Computed values

GaAl2Ge in R3m
functional: PET-OMat-S (machine-learned potential)
elastic tensor component C44: 23.60 GPa
Poisson's ratio (Hill): 0.361
polycrystalline longitudinal sound velocity: 4.401 km/s
isotropic aggregate VS: 2.053 km/s
θD from elastic constants: 255.8 K

Cu2ZnCl4 in P-42m
functional: GFN1-xTB (tight binding)
elastic tensor component C44: 12.42 GPa
highest zone-center phonon frequency of the computed cell: 256.7 cm-1
Poisson's ratio (Hill): 0.349
polycrystalline longitudinal sound velocity: 3.222 km/s
isotropic aggregate VS: 1.550 km/s
θD from elastic constants: 182.3 K

Zn₂Ga₃InO₈ in R3̄m, No. 166
functional: SevenNet-0 (machine-learned potential)
elastic tensor component C44: 52.54 GPa
Poisson's ratio (Hill): 0.333
polycrystalline longitudinal sound velocity: 6.284 km/s
isotropic aggregate VS: 3.143 km/s
θD from elastic constants: 465.9 K

K4SSe in P4/mmm
functional: PET-OMat-S (machine-learned potential)
elastic tensor component C44: 7.54 GPa
Poisson's ratio (Hill): 0.300
polycrystalline longitudinal sound velocity: 3.787 km/s
isotropic aggregate VS: 2.022 km/s
θD from elastic constants: 202.2 K

Nb₂W₄Mo₃ in P3̄m1, No. 164
functional: PET-OMAD-S (machine-learned potential)
elastic tensor component C44: 98.36 GPa
Poisson's ratio (Hill): 0.337
polycrystalline longitudinal sound velocity: 5.162 km/s
isotropic aggregate VS: 2.561 km/s
θD from elastic constants: 340.1 K

La₂AgSi in Pmmm, No. 47
functional: MACE-MPA-0 (machine-learned potential)
remark: doubtful: it relaxed to a cell whose proportions differ from the given one's by over 8%
elastic tensor component C44: 19.53 GPa
Poisson's ratio (Hill): 0.398
polycrystalline longitudinal sound velocity: 3.211 km/s
isotropic aggregate VS: 1.321 km/s
θD from elastic constants: 148.5 K

WVC2 in P-6
functional: PET-OMat-S (machine-learned potential)
elastic tensor component C44: 151.3 GPa
Poisson's ratio (Hill): 0.294
polycrystalline longitudinal sound velocity: 6.960 km/s
isotropic aggregate VS: 3.757 km/s
θD from elastic constants: 567.4 K

Ge₆S₅Se in P3̄m1, No. 164
functional: DFT (PBEsol)
elastic tensor component C44: 74.41 GPa
Poisson's ratio (Hill): 0.202
polycrystalline longitudinal sound velocity: 5.415 km/s
isotropic aggregate VS: 3.309 km/s
θD from elastic constants: 404.8 K

LiZrRuAs in F4̄3m, No. 216
functional: DFT (PBEsol)
elastic tensor component C44: 87.46 GPa
Poisson's ratio (Hill): 0.317
polycrystalline longitudinal sound velocity: 5.585 km/s
isotropic aggregate VS: 2.893 km/s
θD from elastic constants: 394.1 K

W₂IrRu in I4/mmm, No. 139
functional: MACE-MPA-0 (machine-learned potential)
elastic tensor component C44: 168.4 GPa
Poisson's ratio (Hill): 0.267
polycrystalline longitudinal sound velocity: 5.468 km/s
isotropic aggregate VS: 3.081 km/s
θD from elastic constants: 412.6 K

RhCu₂In in I4̄m2, No. 119
functional: MACE-MPA-0 (machine-learned potential)
elastic tensor component C44: 62.18 GPa
Poisson's ratio (Hill): 0.355
polycrystalline longitudinal sound velocity: 4.320 km/s
isotropic aggregate VS: 2.047 km/s
θD from elastic constants: 279.4 K

LiInRuH₆ in P312, No. 149
functional: DFT (LDA)
elastic tensor component C44: 2.17 GPa

LiHf₄InC₂ in P6̄m2, No. 187
functional: SevenNet-0 (machine-learned potential)
elastic tensor component C44: 20.45 GPa
Poisson's ratio (Hill): 0.335
polycrystalline longitudinal sound velocity: 3.824 km/s
isotropic aggregate VS: 1.906 km/s
θD from elastic constants: 241.6 K

Mg7Se3Te4 in R3m
functional: PET-MAD-S 1.6 (machine-learned potential)
elastic tensor component C44: 12.56 GPa
Poisson's ratio (Hill): 0.334
polycrystalline longitudinal sound velocity: 4.085 km/s
isotropic aggregate VS: 2.038 km/s
θD from elastic constants: 218.2 K

TiSe in P-6m2
functional: PET-OMAD-S (machine-learned potential)
elastic tensor component C44: 122.9 GPa
Poisson's ratio (Hill): 0.206
polycrystalline longitudinal sound velocity: 6.097 km/s
isotropic aggregate VS: 3.709 km/s
θD from elastic constants: 479.5 K

Ba₂SrNBi in P4/mmm, No. 123
functional: DFT (PBEsol)
elastic tensor component C44: 34.20 GPa
Poisson's ratio (Hill): 0.212
polycrystalline longitudinal sound velocity: 3.604 km/s
isotropic aggregate VS: 2.178 km/s
θD from elastic constants: 227.8 K

MnBeZn₂O₄ in I4̄2m, No. 121
functional: PBE0
elastic tensor component C44: 87.69 GPa
largest atomic spin magnetic moment: 4.257 μ_B
Poisson's ratio (Hill): 0.335
polycrystalline longitudinal sound velocity: 6.793 km/s
isotropic aggregate VS: 3.385 km/s
θD from elastic constants: 513.9 K

InAl₄N₂As₃ in R3m, No. 160
functional: PET-OMat-S (machine-learned potential)
elastic tensor component C44: 31.98 GPa
Poisson's ratio (Hill): 0.326
theoretical Vickers hardness (Hv, empirical model): 4.878 GPa
polycrystalline longitudinal sound velocity: 5.492 km/s
isotropic aggregate VS: 2.791 km/s
θD from elastic constants: 348.8 K

NaInPbO4 in I-4
functional: SevenNet-l3i5+D3(BJ) (machine-learned potential)
elastic tensor component C44: 15.11 GPa
Poisson's ratio (Hill): 0.395
polycrystalline longitudinal sound velocity: 2.780 km/s
isotropic aggregate VS: 1.156 km/s
θD from elastic constants: 145.8 K

Cu₄In₃GaO₈ in P3̄m1, No. 164
functional: PET-MAD-S 1.6 (machine-learned potential)
elastic tensor component C44: 20.84 GPa
Poisson's ratio (Hill): 0.374
polycrystalline longitudinal sound velocity: 5.561 km/s
isotropic aggregate VS: 2.498 km/s
θD from elastic constants: 357.1 K

LaIrGa₅ in P4/mmm, No. 123
functional: MACE-MPA-0 (machine-learned potential)
elastic tensor component C44: 57.15 GPa
Poisson's ratio (Hill): 0.234
polycrystalline longitudinal sound velocity: 4.403 km/s
isotropic aggregate VS: 2.594 km/s
θD from elastic constants: 314.9 K

Ni₂AuSn₂ in P3m1, No. 156
functional: MACE-MPA-0 (machine-learned potential)
elastic tensor component C44: 39.20 GPa
Poisson's ratio (Hill): 0.336
polycrystalline longitudinal sound velocity: 4.061 km/s
isotropic aggregate VS: 2.018 km/s
θD from elastic constants: 260.1 K

Ta2V3Cu in R-3m
functional: PET-OMat-S (machine-learned potential)
elastic tensor component C44: 65.03 GPa
Poisson's ratio (Hill): 0.349
polycrystalline longitudinal sound velocity: 4.797 km/s
isotropic aggregate VS: 2.309 km/s
θD from elastic constants: 314.9 K

SrIr₂As₂ in I4/mmm, No. 139
functional: PET-OMAD-S (machine-learned potential)
elastic tensor component C44: 7.75 GPa
Poisson's ratio (Hill): 0.358